DFT results

compound; space group; functional; result
Ni2W(CN)8; I4/mcm, #140; DFT-r2SCAN; "nearest-neighbour C–N distance 1.16 Å; nearest-neighbour Ni–N distance 1.82 Å; nearest-neighbour W–C distance 2.14 Å"
Y4ZnSi3; Pmm2, #25; DFT-r2SCAN; net magnetization 0.12 μB/atom
GaCrGeO6; P4_2nm, #102; r2SCAN+U; "plasma energy 0.44 eV; r.m.s. Fermi speed 1.22 ×10⁵ m/s; product of electrical resistivity ρ and carrier mean free path λ 319 ×10⁻¹⁶ Ω m²; minimum plasma frequency 0.44 eV; maximum Drude plasma frequency 0.45 eV; best-axis ρλ 290 ×10⁻¹⁶ Ω m²"
CaFeRuSi2; I-4m2; DFT-r2SCAN; mean ε2 over 800–2500 nm (interband only, no Drude term) 22
InTiS2; P3m1; r2SCAN+rVV10; "Re(ε) at 633 nm -2.0; dielectric loss factor ε″ at 633 nm wavelength 12"
V5S4; I4/m, #87; r2SCAN + SOC; "magnetocrystalline anisotropy constant -0.082 MJ/m³; magnetic anisotropy energy (MAE) -0.014 meV per magnetic atom"
Sr2MgPt4Sn3; P-4m2, #115; DFT-r2SCAN; density 9.71 g/cm^3
Y3NiIn3Ga2; P-62m; DFT-r2SCAN; "plasma energy 2.42 eV; r.m.s. Fermi speed 4.18 ×10⁵ m/s; product of electrical resistivity ρ and carrier mean free path λ 36.5 ×10⁻¹⁶ Ω m²; minimum plasma frequency 2.40 eV; maximum Drude plasma frequency 2.44 eV; best-axis ρλ 33.9 ×10⁻¹⁶ Ω m²"